compound; symmetry; theory; magnetic moment [μB/atom]
Al4Si3O12; Pnma; DFT (r2SCAN); 0.00